Computed values

r²SCAN+rVV10 gives AgSbSe2 (space group Pnma) a field gradient Vzz (Ag) of 3.18 ×10²¹ V/m², a field gradient's asymmetry (Ag) of 0.64, a field gradient Vzz (Sb) of -20.2 ×10²¹ V/m², a field gradient's asymmetry (Sb) of 0.05, a quadrupole coupling size (Sb) of 266 MHz and a highest NQR line (Sb) of 79.7 MHz.
r2SCAN predicts that ScPdPtIn (space group F-43m) has an electrons per atom (filled shells, In 5s) of 1.2, a band centre from the Fermi level (filled shells, In 5s) of -6.49 eV, an electrons per atom (filled shells, In 5p) of 2.4 and a band centre from the Fermi level (filled shells, In 5p) of -3.41 eV.